Computed values

the reaction Rh(CH3C(O)CC(CH3)O)(acac)* → Rh(acac)* + CH3C(O)CC(CH3)O* on Al/Rh-terminated RhAl(110), acac: acetylacetonate
functional: optB88-vdW//rev-vdW-DF2
remark: this method puts whole depositions too far uphill
ΔE of reaction with adsorbates at infinite separation: -0.25 eV

the gas-phase reaction Cd(OMe)2 → Cd(OMe) + OMe
functional: ωB97M(2)//PBE0-D3(BJ)
remark: not checked against measurements
bond dissociation enthalpy at 298 K: 274.4 kJ mol⁻¹

cubic AlP, H substituting for P, charge-neutral defect, H relaxed from the lattice site to an interstitial-like position next to a vacancy
functional: HSE06 (partly with r²SCAN force constants) + T-matrix and Boltzmann transport
remark: the same calculation in r2SCAN missed its lab check
defect concentration for a 10% reduction in lattice thermal conductivity at 300 K: 4e+18 per cm³
defect concentration for a 50% reduction in lattice thermal conductivity at 300 K: 5.3e+19 per cm³

loss of one O atom from adsorbed PtO2 to the Pt(111) surface, leaving PtO* and O*
functional: harmonic transition-state theory on rev-vdW-DF2
remark: this method missed its lab check on barriers
log₁₀ of the forward rate constant k_f (s⁻¹) at 200 °C: 1.4
log₁₀ of the forward rate constant k_f (s⁻¹) at 300 °C: 3.5
log₁₀ of the forward rate constant k_f (s⁻¹) at 400 °C: 4.9
base-10 logarithm of the per-site reverse rate constant in s⁻¹ at 300 °C and unit coverages: 4.2
log₁₀ of the surface reaction probability per collision from the gas phase at 300 °C: 0.0

bulk solid phase of LiF (space group Fm-3m), etch reaction LiF(s) + CH3CN(g) → LiF(CH3CN)(g)
functional: RPBE//r²SCAN+rVV10
remark: only r2SCAN+rVV10 has a lab check's verdict
ΔE_overall per atom removed: 1.53 eV

3R-MoS2 (space group R3m), N on S's site, on the 3a site with 3 Mo neighbours at a mean 2.40 Å
functional: DFT-HSE06
remark: may be too deep; not checked against measurements
acceptor ionization energy (0/1-): 0.31 eV
E_c − ε(0/1-): 1.02 eV

CH3CNHC on Ru(0001)
functional: rev-vdW-DF2
shortest interfacial C–Ru bond, adsorbate C to surface Ru: 1.97 Å
shortest interfacial N–Ru bond, adsorbate N to surface Ru: 2.21 Å
intramolecular C–N bond length of the adsorbed species: 1.41 Å
intramolecular N–H bond length of the adsorbed species: 1.03 Å
intra-adsorbate C–C bond length: 1.51 Å
intramolecular C–H bond length of the adsorbed species: 1.10 Å

amorphous mixed oxide of indium, gallium and zinc in the atomic proportions 2:3:1, Ga atom (neighbours O at 1.88, 1.89 and 1.90 Å; nearest metal Ga at 3.02 Å; 2.08 Å from the defect) with the most spin in its sphere at an O vacancy holding two H (charge +1; as H2; the missing O was bonded to 1 In, 2 Ga and 1 Zn; nearest metals Ga at 2.1 Å, Ga at 2.3 Å, In at 2.4 Å, Zn at 2.8 Å and Ga at 3.4 Å)
functional: LAK on r²SCAN geometries
remark: not checked against measurements; a learned potential made the glass; the isotropic part lacks core polarization; this form is never the stable one in HSE06
⁶⁹Ga isotropic hyperfine coupling constant: 2573 MHz
⁶⁹Ga principal HFCC (smallest in magnitude): 2500 MHz
intermediate-magnitude principal value of the ⁶⁹Ga hyperfine tensor: 2501 MHz
⁶⁹Ga HFC tensor principal value of greatest magnitude: 2719 MHz

oxygen interstitial (O_i) in a-In-Ga-Zn-O with In:Ga:Zn = 2:1:1, incorporated as peroxide when the defect charge is 0, one O forming bonds of 2.12 and 2.22 Å to In, the other of 2.01 Å to Zn and 2.16 Å to In
functional: HISS
remark: a learned potential made the glass; not checked against measurements, and a related check on crystals missed; a single hole may be bound too weakly; one site in one model
E_c − ε(0/1-): 0.12 eV
E_c − ε(1-/2-): 1.59 eV
acceptor ionization energy (0/1-): 3.04 eV
ε(1-/2-) − E_v: 1.57 eV

InGaZnO4 in a low-density amorphous state at 4.75 g/cm³, Ga atom (bonded to 4 O at 1.82 to 1.89 Å), no defects, quench #2
functional: r²SCAN with semicore states
remark: such values missed their lab check; a learned potential made the glass
⁷¹Ga quadrupole coupling constant (C_Q): 17.5 MHz

the gas-phase dissociative electron attachment e⁻ + IO2 → IO + O⁻
functional: B2GP-PLYP-D3(BJ)//ωB97X-D3(BJ)
remark: not checked against measurements
thermodynamic threshold (T = 0 K): 1.19 eV

gas-phase dissociative electron attachment e⁻ + V(NEtMe)3 → V(NEtMe)2 + NEtMe⁻
functional: ωB97M-V//ωB97X-D3(BJ)
remark: not checked against measurements
thermodynamic threshold (T = 0 K): 2.42 eV

ZrO2:Ti (Pca2₁, Ti on 9.38% of cation sites), cell and ions relaxed to zero stress, single Zr29Ti3O64 SQS cell
functional: DFT-PBEsol
remark: not checked against measurements
Hill average of the bulk modulus, K_H: 155 GPa
shear modulus (Voigt–Reuss–Hill average): 93 GPa

aqueous conversion of [Zn(C6H5O3)(H2O)4]⁺ (octahedral, singlet, ligand bound by 1 carbonyl O and 1 phenolic O) to [Zn(C6H5O3)(H2O)3]⁺ (trigonal bipyramidal, singlet, ligand bound by 1 carbonyl O and 1 phenolic O), balanced by liquid water; ligand, in any protonation state: maltolate
functional: LC-ωPBE-D3(BJ)/SMD//B3LYP-D4 with no outer waters
remark: not checked against measurements
standard ΔG at 25 °C: -4.2 kJ mol⁻¹

β-Si3N4, Zr substituting for Si, lowest-energy configuration for each charge state
functional: DFT-HSE06
remark: not checked against measurements
V_rel (q = -1, E_F = VBM): 14.2 Å^3
Ω_rel for q = -1 with E_F at the conduction-band minimum: 12.0 Å^3

gaseous AlCl2(dmae), dmae: 2-dimethylaminoethoxo
functional: PBE0-D3(BJ)
total dipole moment: 6.74 D
HOMO eigenvalue: -7.75 eV
theoretical E_LUMO − E_HOMO: 7.21 eV
ZPVE: 394.5 kJ mol⁻¹
absolute entropy at 298 K (standard state): 432 J/(mol K)
strongest IR band position (harmonic): 561 cm⁻¹

amorphous In-Ga-Zn oxide (In:Ga:Zn = 1:1:4), In atom (bonded to 6 O at 2.12 to 2.57 Å), defect-free, quenched sample 4
functional: HSE06 on r²SCAN geometries
remark: such values missed their lab check, which had only other elements; a learned potential made the glass
¹¹⁵In C_Q: 248 MHz

a-Ga2O3, O atom (bonded to 3 Ga; 3.54 Å from the defect) at an O vacancy (charge 0; the missing O was bonded to 3 Ga; nearest metals Ga at 1.4 Å, Ga at 1.6 Å, Ga at 2.1 Å, Ga at 3.0 Å and Ga at 3.4 Å)
functional: DFT-r2SCAN
remark: such values missed their lab check; a learned potential made the glass
¹⁷O quadrupole coupling C_Q (eQV_zz/h): 4.65 MHz
η (EFG): 0.20

In5Hf2 (space group No. 127), structure optimized with r2SCAN
functional: LAK + Boltzmann transport with a constant relaxation time
remark: the same calculation in r2SCAN missed its lab check on Hall coefficients for a constant mean free path; so anisotropic that a polycrystal's value can lie far from the mean
initial slope dρ_H/dB of the ordinary Hall resistivity for B ∥ a at 295 K (negative if electron-like): 6.34 ×10⁻¹⁰ m³/C
295 K low-field ordinary Hall coefficient (B along c, electrons negative, holes positive): 3.50 ×10⁻¹⁰ m³/C
directional mean of the ordinary Hall coefficient for ω_cτ ≪ 1 at 295 K (R_H < 0 for electrons): 5.39 ×10⁻¹⁰ m³/C

CH overlayer on Mo(110), simulation cell of 1.12 nm² in the surface plane
functional: rev-vdW-DF2
remark: at best metastable in rev-vdW-DF2; lies above a mixture of thinner and denser layers in rev-vdW-DF2
mean formation energy per adsorbate at 12.5 per nm², against CH4(g) and H2(g): 0.95 eV

layered hexagonal Al0.83Sc0.17N alloyed with Y (8.33% of the cation sublattice), flat layers imposed, cell and ions relaxed to zero stress, single Al36Sc8Y4N48 SQS cell
functional: DFT (LDA)
remark: not checked against measurements
relative energy with respect to the wurtzite phase: 107.6 meV per formula unit

an isolated pair of neutral Ni and Hg atoms, lowest electronic state found, head-on collision, by centre-of-mass energy
functional: scalar-relativistic Hartree-Fock
remark: not checked against measurements
r_min(E = 3 eV): 2.095 Å
r_min(E = 10 eV): 1.742 Å
r_min(E = 30 eV): 1.445 Å
r_min(E = 100 eV): 1.143 Å
r_min(E = 300 eV): 0.891 Å
r_min(E = 1000 eV): 0.661 Å

ceria (CeO2) (space group Fm-3m), H on O's site
functional: DFT-r2SCAN
shortest H–O separation, defect charge +3: 0.96 Å
H dopant offset from the lattice site at q = +3: 1.96 Å

a-SiO2 with an OH site density of 4.1 sites/nm², reaction O-[C8H11O2Si]* + Hf(NMe2)4 → O-Hf(NMe2)3* + [C8H11O2Si]NMe2 (Hf(NMe2)4 = tetrakis(dimethylamido)hafnium) at a full inhibitor layer of trimethoxy(phenyl)silane (bound by SiPh(OMe)3 + H* → SiC8H11O2* + CH4O; 2.1 per nm²), in-plane cell area 1.45 nm², pressure of the gas 10 Pa
functional: transition-state theory on rev-vdW-DF2//r²SCAN+rVV10
remark: not checked against measurements; one patch of a glass that a learned potential made; the slab has a lower form; with estimated vibrations
base-10 logarithm of the per-site net rate in s⁻¹ at 150 °C, assuming no competing reactions: -19.5
base-10 logarithm of the per-site net rate in s⁻¹ at 250 °C, assuming no competing reactions: -17.1
base-10 logarithm of the per-site net rate in s⁻¹ at 350 °C, assuming no competing reactions: -15.5

amorphous mixed oxide of indium, gallium and zinc in the atomic proportions 5:1:6, In atom (neighbours O at 2.08, 2.12, 2.13, 2.18 and 2.20 Å; nearest metal Zn at 3.04 Å; 4.82 Å from the defect) at an O vacancy (charge +1; the missing O was bonded to 2 In and 2 Zn; nearest metals In at 2.0 Å, Zn at 2.1 Å, In at 2.2 Å, Zn at 2.6 Å and Ga at 3.6 Å)
functional: DFT-r2SCAN
remark: not checked against measurements; a learned potential made the glass; this method's Ga and In couplings were 30 to 70% too small in two measured radicals; the isotropic part lacks core polarization; this form is never the stable one in HSE06
a_iso(¹¹⁵In): 29.3 MHz
smallest-magnitude principal value of the ¹¹⁵In hyperfine tensor: 28.1 MHz
principal hyperfine parameter A_ii of ¹¹⁵In (second largest in magnitude): 28.2 MHz
¹¹⁵In hyperfine coupling tensor principal component (largest in magnitude): 31.6 MHz

(101) twin boundary in the monoclinic phase of ZrO2
functional: DFT-HSE06
remark: from thin grains and few k-points, so it can be tenths of an eV off; a lower structure may exist
theoretical E_g: 5.41 eV
position of the highest occupied level relative to the bulk valence band edge: -0.04 eV
lowest unoccupied level relative to the bulk CBM: 0.13 eV

the gas-phase reaction TaF5 + H2O → TaF4(OH) + HF
functional: ωB97M(2)//PBE0-D3(BJ)
remark: not checked against measurements; the saddle lies below the separated products; the barrier from the reactants' complex may be much higher
enthalpy of activation, ΔH‡, at T = 298 K for a single step, with separated reactants as the zero of enthalpy: 0.7 kJ mol⁻¹

a 5-layer stack of WSe2 in AbA CaC AcA BaB AbA stacking, sites lettered from the bottom, anions in capitals
functional: DFT (LDA)
remark: not checked against measurements
lattice constant a (taken from the isolated layer and kept fixed): 3.252 Å
electrostatic potential difference (vacuum above minus vacuum below): 131.5 mV
vertical 2D polarization (up is positive): 1.164 pC/m

HfO2:Er (6.25 cat%) in the monoclinic P21/c phase with compensating V_O on 1.56% of sites, cell and ions relaxed to zero stress, single Hf30Er2O63 SQS cell
functional: DFT (LDA)
remark: not checked against measurements
average high-frequency dielectric constant ε_∞: 4.90

the gas-phase reaction ZnH(iPr) → ZnH2 + propene
functional: CCSD(T)//PBE0-D3(BJ)
remark: not checked against measurements
ΔH^‡(298 K), single step: 181.8 kJ mol⁻¹

(111) interface with fcc Ag below and fcc Rh above, bottom layer named first, 13:16 surface-cell coincidence, residual strain ≤ 1.4%, close-packed rows at 14° to those of the preceding crystal
functional: DFT-r2SCAN
remark: this method missed its lab check; an idealized interface; it has moments that may be an artifact
work of adhesion of Rh on Ag: 2.34 J/m2

atomic Cl adsorbed on bare NiSi(010), in the setting Pnma, whose b is the shortest axis, coverage 0.89 per nm²
functional: rev-vdW-DF2
remark: may include a relaxation of the slab itself; the thin slab distorts; the surface is metastable, as it has a lower form
closest bonding distance of adsorbate Cl to surface Si: 2.11 Å